Calculated properties

* Ru(0001), with a full layer of H in fcc hollows, surface Ru atom (bonded to 2 H and 9 Ru, and to O of the adsorbate; level with the adsorbate-free surface's top heavy atom; one of 3 alike) beside reacted MeCHO (turned into C2H5O (with H from the slab, on Ru)), coverage 0.99 per nm²: PBEsol ΔSCF on r2SCAN+rVV10 geometries (remark: other products may be lower) Ru 3d5/2 core-level binding energy (CLBE, Fermi-level reference, aligned to one measured peak) 279.97 eV, Ru 3d5/2 binding energy shift relative to the substrate peak -0.02 eV